{"formula": "In3GaP4", "sg": "Pm-3m", "xc": "PBEsol", "remark": "doubtful: the cell and its end members may not have kept one structure", "enthalpy of mixing ΔH_mix from the Fm-3m end members InP and GaP [meV/atom]": 33.74}
{"formula": "ScZr2Ni2", "sg": "P4/mbm", "xc": "PBEsol", "DOS near E_F (about ±0.2 eV) [states/eV per atom]": 0.976}
{"formula": "BaSrHgBi2", "sg": "Cmc21", "xc": "r2SCAN", "formation enthalpy [eV atom⁻¹]": -0.89}
{"formula": "Y2SnC", "sg": "R-3m", "xc": "HSE06", "calculated electronic band gap [eV]": 0.00}
{"formula": "Fr2Se3", "sg": "Cc", "case": "neutral He interstitial, 30-atom cell", "xc": "HSE06", "calculated widest gap in the density of states around E_F [eV]": 1.733, "calculated energy gap between occupied and unoccupied states [eV]": 1.733}
{"formula": "Au12CuIn3", "sg": "P4/mmm", "xc": "r2SCAN", "length of lattice vector a [Å]": 4.170, "c-axis lattice parameter [Å]": 16.40}
{"formula": "Ti3Ta3Si4", "sg": "C2", "case": "neutral titanium antisite on the tantalum site (6-fold site), 30-atom cell", "xc": "HSEsol", "DOS near E_F (about ±0.4 eV) [states/eV per atom]": 0.289}
{"formula": "FrVTe2", "sg": "C2/c", "xc": "HISS", "largest atomic spin magnetic moment [μ_B]": 2.217}
{"formula": "Ge (germanium)", "sg": "R-3m", "xc": "r2SCAN", "length of lattice vector a [Å]": 3.734, "c-axis lattice parameter [Å]": 9.567, "ρ [g/cc]": 6.265, "mean distance to the closest neighbouring atom [Å]": 2.681, "average bond length from Ge to its 3 closest atoms [Å]": 2.681, "experiment": "Ge (diamond, Fd-3m): density 5.32 g/cm³ (298 K)"}
{"formula": "NiTaO4", "sg": "I41md", "case": "neutral hydrogen in an interstitial position, 36-atom cell", "xc": "r2SCAN", "remark": "doubtful: the cell isn't fully relaxed", "total spin moment per cell [μ_B]": 7, "largest atomic spin magnetic moment [μ_B]": 1.473}
{"formula": "MoIr2", "sg": "Cmcm", "case": "(010) surface, 14.3 Å film", "xc": "HSE06", "remark": "doubtful: it includes the strain energy of another functional's geometry", "surface energy σ [J/m²]": 3.69}
{"formula": "Ba2AuSe", "sg": "Pmmn", "case": "(001) surface, 9.4 Å film", "xc": "HSE06", "DOS near E_F (about ±0.2 eV) [states/eV per atom]": 0.921}
{"formula": "Zr2V3Ir", "sg": "R-3m", "case": "tantalum substituting for vanadium, 1 in 12", "xc": "HSE06", "DOS near E_F (about ±0.4 eV) [states/eV per atom]": 0.447}
{"formula": "Y6Lu2O", "sg": "Fm-3m", "xc": "SevenNet-l3i5 (machine-learned potential)", "formation enthalpy [eV atom⁻¹]": -0.71}
{"formula": "Fe3Pt5", "sg": "P2/m", "case": "Ir substituting for Pt (site 4 of 4), 1 in 20", "xc": "r2SCAN", "remark": "doubtful: it includes the strain energy of another functional's geometry", "substitution energy [eV]": 0.56}
{"formula": "Mg5SSe4", "sg": "Immm", "xc": "HLE17", "remark": "doubtful", "electron effective mass m* [m0]": 0.33}
{"formula": "Pt2Te3", "sg": "C2/m", "case": "gallium substituting for platinum (next to 3 Pt and 3 Te), 1 in 12", "xc": "HSE06", "substitution energy [eV]": 1.06}
{"formula": "Mg2Ir5B2As", "sg": "P4/mbm", "xc": "r2SCAN+SOC", "DOS near E_F (about ±0.4 eV) [states/eV per atom]": 0.242}
{"formula": "Mg3CdZn2Se6", "sg": "Cm", "case": "neutral fluorine in an interstitial position, 36-atom cell, from the pure elements", "xc": "r2SCAN", "formation energy [eV]": -2.60}
{"formula": "Ba2TiMnSe6", "case": "(10-10)-cut slab, about 12 Å thick, with Te for the outermost Se", "xc": "HISS", "total magnetic moment per atom [μB per atom]": 0.30}
{"formula": "Ni4Au2Sn7(100) slab", "sg": "C2/m", "case": "6.6 Å film", "xc": "r2SCAN", "DOS near E_F (about ±0.2 eV) [states/eV per atom]": 0.622}
{"formula": "Eu2Ca4Sn3Pb5", "sg": "C2", "xc": "PBEsol", "ρ [g/cc]": 7.071, "mean distance to the closest neighbouring atom [Å]": 3.087, "length of lattice vector a [Å]": 6.436, "unit cell dimension b [Å]": 21.03, "c-axis lattice parameter [Å]": 6.451, "β (conventional cell) [°]": 92.67}
{"formula": "YbCeSe3(110) slab", "sg": "Cmcm", "case": "11.4 Å film", "xc": "PBEsol", "work function [eV]": 4.60}
{"formula": "BaCaZnBi2", "sg": "Cmc21", "xc": "PET-OMat-S (machine-learned potential)", "formation enthalpy [eV atom⁻¹]": -0.70}
{"formula": "RuIr8", "case": "(110)-cut slab, about 12 Å thick ({100} on the underlying cubic axes), with Ni for the outermost Ir", "xc": "r2SCAN", "calculated electronic band gap [eV]": 0.00}
{"formula": "Mg2AlNb6C3", "sg": "Cm", "xc": "PBEsol", "remark": "doubtful: it relaxed to a cell whose proportions differ from the given one's by over 8%", "bulk modulus [GPa]": 147}
{"formula": "NiAuSn6", "sg": "C2/m", "xc": "r2SCAN", "average volume per atom [A^3/atom]": 25.8}
{"formula": "NbPd2(110) slab", "sg": "I4/mmm", "case": "4.7 Å film", "xc": "optB88-vdW", "work function [eV]": 4.84}
{"formula": "Au2Cu", "case": "(001)-cut slab, about 11 Å thick, with Zn for the outermost Au", "xc": "PBEsol", "DOS near E_F (about ±0.2 eV) [states/eV per atom]": 0.308}
{"formula": "LiVF4", "sg": "Cmmm", "xc": "PBEsol", "formation enthalpy [eV atom⁻¹]": -2.89}
{"formula": "Rb (elemental rubidium)", "sg": "I4/mmm", "case": "(001) face, 10.7 Å film", "xc": "MS1", "work function [eV]": 2.08, "experiment": "Rb (bcc, Im-3m): work function 2.261 eV (298 K)"}
{"formula": "Co3Ni", "sg": "Pmmn", "case": "(100) surface, 11.9 Å film", "xc": "HSE06", "remark": "doubtful: the run may have ended in a false, metastable or unconverged electronic or spin state", "DOS near E_F (about ±0.2 eV) [states/eV per atom]": 0.243, "spin polarization near E_F [%]": -18.87, "largest atomic spin magnetic moment [μ_B]": 2.129}